DFT results

[HSE06] dangling bond on a Ge atom bonded to three Ge, with added OH, near the interface of GeO₂ on Ge(001), 0.8 Å into the Ge from interface 1 (remark: one site in one model; the site was built around H, so may be tight; a lower structure may be missing; not checked against measurements): binding energy with respect to a gas-phase OH radical, positive when bound, with charge q = 0 before and after = 3.44 eV, binding energy (bound if positive) w.r.t. the free OH radical, p-type limit with E_F at the VBM of Ge = 3.44 eV, E_b relative to an isolated OH radical (positive if bound), E_F at midgap of Ge = 3.16 eV, E_bind (gas-phase OH radical reference, >0 = bound), E_F = E_CBM of Ge = 2.83 eV